{"compound": "Hf2Mo2C3", "space_group": "C2/m", "system": "(001)-oriented surface", "method": "r2SCAN", "E_surf [J/m^2]": 2.38}
{"compound": "Ge2Te3", "space_group": "R-3m", "system": "(11-26)-oriented surface", "method": "r²SCAN+rVV10", "E_surf [J/m^2]": 0.39}
{"compound": "Ta2Ir2InSb", "space_group": "P-4m2", "method": "r²SCAN+rVV10", "calculated density [g/cm^3]": 13.86, "signed distance to the hull of all other phases (positive above) [meV atom⁻¹]": -34, "cohesive energy of the solid [eV per atom]": 6.75}
{"compound": "LaFe3IrSb12", "space_group": "R-3", "system": "temperature: 300", "method": "HSE06", "κL,c (300 K, BTE, HSE06) [W m-1 K-1]": 1.88}
{"compound": "ordered MgSe0.5S0.5", "space_group": "P4/mmm", "method": "r²SCAN+rVV10", "shear modulus μ [GPa]": 53, "Young modulus [GPa]": 128}
{"compound": "NaCaTa2O6", "space_group": "Pmn2_1", "method": "r2SCAN", "shear modulus μ [GPa]": 94, "Young modulus [GPa]": 238}
{"compound": "Li4MgHf15N20", "space_group": "P4/m", "method": "r2SCAN", "V/N [Å3/atom]": 11.1}
{"compound": "CaSnO3", "space_group": "R-3", "system": "temperature: 300", "method": "Boltzmann equation in r²SCAN", "mean κ_lat at T = 300 K obtained by solving the phonon Boltzmann equation with r2SCAN force constants [W m-1 K-1]": 11.82, "r2SCAN phonon thermal conductivity κph in the direction of poorest heat conduction at 300 K [W m-1 K-1]": 9.10, "lattice thermal conductivity anisotropy ratio κ_max/κ_min at 300 K (BTE, r2SCAN)": 1.45, "average phonon linewidth-to-frequency ratio at 300 K from the Boltzmann transport equation with r2SCAN [%]": 1.50, "fraction of the phonon thermal conductivity carried by interband tunneling at 300 K (r2SCAN BTE) [%]": 2.41, "measured": "CaSnO3 (Pnma): thermal conductivity = 0.0327 W/(cm K) (318.7 K, specimen density 5.08 g/cm3, 0.57% water absorption)"}